Calculated properties

compound	case	method	remark	initial-state O 1s core-level shift (CLS) from the mean O binding energy in the defect-free film [eV]	initial-state contribution to the O 1s binding energy shift, referenced to the same atom with no defect present [eV]
a-InGaZnO₄ at a low density of 5.53 g/cm³	O atom (bonded to 3 In; 2.94 Å from the defect) at an O vacancy holding one H (charge -1; as H on metal; the missing O was bonded to 3 In and 1 Ga; nearest metals Zn at 1.4 Å, In at 1.8 Å, In at 2.3 Å, Ga at 3.0 Å and Ga at 3.5 Å)	r²SCAN	not checked against measurements; a learned potential made the glass; metals trap two of the electrons, and in HSE06 such forms are almost never as stable as charge +1; includes a lasting rearrangement of the glass; without the cell's charged background, about 0.2 eV higher per unit of positive charge; with the core hole its sign may differ	-0.53	-0.13